DFT results

crystal  symmetry  functional  bulk modulus [GPa]
HfWTi$_2$C$_4$ (hafnium tungsten titanium carbide)  Pmmm  PET-OMat-S (machine-learned potential)  270
K$_2$MgZrS$_4$ (potassium magnesium zirconium sulfide)  P2/m  PBEsol  50
HfZrMoN3  P-6m2  PET-MAD-S 1.6 (machine-learned potential)  245
TaTi$_3$CN  Imm2  PET-OMAD-S (machine-learned potential)  181
Sn2CuIn  P4/mmm  PET-OMat-S (machine-learned potential)  51
SbAsN6  R3  PBEsol  107
ScVB4  P6/mmm  PBEsol  244
ScAlTa2O8  Cmmm  MACE-MPA-0 (machine-learned potential)  190
Nb4W3Al  Pmmm  PBEsol  221
Y-Zn-Ga compound Y$_2$ZnGa  P4/mmm  MACE-MPA-0 (machine-learned potential)  65
CsPdCl$_3$ (cesium palladium chloride)  C2/m  PBEsol  9
Mg-Pt-Zn-Ga compound MgPt$_2$Zn$_2$Ga$_2$  R$\bar{3}$m  PBEsol  126